First-principles data

With RPBE + transition-state theory with r2SCAN vibrations, we obtain for HfAl<sub>3</sub> [I4/mmm] (TiAl3-type (D0_22), 0.2 at.% Hf-rich) (remark: the same calculation in r2SCAN missed its lab check on diffusion in compounds; a lower path may exist) an activation energy for net-transport (non-tracer) diffusion of whole formula units along the c axis at 300 °C of 3.01 eV, a lg(D<sub>∥c</sub>/(cm²/s)) for net, non-tracer transport of complete formula units, T = 100 °C of -42.8, a lg(D<sub>∥c</sub>/(cm²/s)) for net, non-tracer transport of complete formula units, T = 300 °C of -28.6 and a lg(D<sub>∥c</sub>/(cm²/s)) for net, non-tracer transport of complete formula units, T = 400 °C of -24.7.